With r²SCAN, we obtain for the (001) surface of Sr2Al7Ge (P4mm) a surface energy of 0.8 J/m2.

With phonons alone in r2SCAN, at 300 K, we obtain for Ti2Ge3Si (Pmma, no. 51) a mean free path of electrons at 300 K in r2SCAN, with any correction for spin-orbit coupling of 11.8 nm and a phonon-limited resistivity at 300 K in r2SCAN, with any correction for spin-orbit coupling of 23.53 μΩ cm.

Calculations on Hf2Pt3 intermetallic (I4/mmm, no. 139) with r²SCAN yield a volume of 18 Å³/atom.

With r²SCAN, we obtain for hexagonal YGaO3 (P63cm, no. 185) a density of 5.57 g/cm³, an energy above competing phases of 35 meV/atom and a cohesive energy of 6.06 eV/atom.

Calculations on ZnIn2SnP4 (I-42m) with an optimally tuned hybrid (PBE-based, with a spin-orbit correction) yield a theoretical excess of the least direct gap over the band gap, by the optimally tuned hybrid of 0.00 eV.

With HSE06, we obtain for barium metatantalate (Pbam, no. 55) a formation energy of -3.1 eV/atom.

Calculations on MgMnTe2 (I-42d) with r2SCAN, with PBEsol+U's ε∞ yield a highest vibration at Γ, with the longitudinal shift of 269 cm⁻¹.

Calculations on Ca4GaSn3 intermetallic (Pmm2, no. 25) with r²SCAN yield a spin polarisation of the current, negative for the minority spin of 0.00 %, a lowest plasma frequency of any direction of 0.98 eV, a highest plasma frequency of any direction of 3.47 eV, a resistivity times mean free path of 48.0 10⁻¹⁶ Ω m², a resistivity times mean free path, along the best axis of 24.3 10⁻¹⁶ Ω m² and a resistivity times mean free path, along the worst axis of 198.2 10⁻¹⁶ Ω m².

With r²SCAN, we obtain for magnesium mercury sulfide (Mg2HgS3) (Cmc21, no. 36) a volume of 24 Å³/atom.

Calculations on Tb3As2S (C2/m, no. 12) with r2SCAN+rVV10 yield a bulk modulus of 91 GPa.

Calculations on Sr3Au11 intermetallic (Immm, no. 71) with r²SCAN yield a volume of 22 Å³/atom.

With HSE06, of the electrons alone, at long wavelengths, we obtain for BaAl2O(BO3)2 (R32) a birefringence of 0.072 and a refractive index of 1.531.

With Boltzmann equation in r2SCAN+rVV10, we obtain for CdAlSbTe (R3m, no. 160) a share of the lattice thermal conductivity that is tunnelling between modes at 300 K by the Boltzmann equation in r2SCAN of 0.47 %, a ratio of the lattice thermal conductivity in r2SCAN with dispersion forces at 300 K in the best direction to that in the worst of 1.4, a lattice thermal conductivity in r2SCAN with dispersion forces at 300 K in the worst direction of 6.47 W/(m K), a mean width of the phonons, as a share of their frequency, in r2SCAN with dispersion forces at 300 K of 1.0 % and a mean lattice thermal conductivity at 300 K by the Boltzmann equation in r2SCAN of 8.18 W/(m K).

Calculations on the (2-11) face of scandium zirconium oxide (Sc2Zr5O13) (P1, no. 1) with r²SCAN yield a surface energy of 1.1 J/m2.

With ensemble Monte Carlo (on r2SCAN's valleys corrected by HSE06), we obtain for Si2BP (I-42d) (bands: hse06, direction: fastest, kelvin: 300, field: 100, length: 50) an electron mobility along the field by Monte Carlo of 2700 cm²/(V s).

With r²SCAN, we obtain for Zr2Be2Hg intermetallic (P4/mbm, no. 127) a volume of 16 Å³/atom.